DFT results

[r2SCAN+rVV10] Si3N4 (amorphous, 4.3 F and 4.3 NH per nm² of surface), full inhibitor layer of butanethiol (bound by BuSH → C4H9S* + H*, opening a bond of the surface), 1.7 molecules per nm² in a 1.16 nm² surface cell (remark: one patch of a glass that a learned potential made; sensitive to the site; the slab has a lower form; this layer may not form): mean length of the S-Si bonds to the surface = 2.11 Å, mean Bader charge of a molecule's largest adsorbed fragment = -0.69 e, change in the cell's dipole moment from the uninhibited surface (positive if its positive end points outward) = 0.40 e Å